Formula; System; Method; Remark; Result
tetragonal (P42/nmc) HfO2 with La on 6.25% of the cation sites, compensating vacancies on 1.56% of the O sites and uncompensated vacancies on 1.56% of the O sites; stress-free, one quasi-random Hf30La2O62 cell; r2SCAN+rVV10; the tetragonal cell is distorted, and is tetragonal only on average; V per cation 33.61 Å³
Σ29 [001](520) STGB in FCC Rh; -; PBEsol; the same calculation in r2SCAN missed its lab check; grain-boundary energy, γ_GB 1.805 J m⁻²
perovskite CaTiO3 with 1 Ge for Ti in 8 formula units; stress-free, space group P-1, pseudocubic axes a ≤ b ≤ c; PBEsol; the same calculation in PBEsol on the r2SCAN+rVV10 structure missed its lab check; "ion-clamped dielectric constant in the a direction 6.00; high-frequency relative permittivity ε_∞ in the b direction 6.03; ε_∞ along c 6.02"
AlN(10-10) surface with every topmost Al capped by one NH₂ and every topmost N by one H; "surface N atom (bonded to H and Al, and to Al of the adsorbate; accepting an H bond from N; 0.2 Å below the adsorbate-free surface's top heavy atom) beside the adsorbed product of the step N-H* + N-AlMe2* → (N)2AlMe* + CH4 (earlier: AlMe3 monomer binds at N-H and loses Me as CH4), at a coverage of 1.08/nm²"; r2SCAN on r2SCAN+rVV10 geometries; the product may have lower forms; "Bader atomic charge q(N) in the electronic ground state -1.92 e; QTAIM charge of N in the presence of the core hole, including the hole's charge -1.50 e"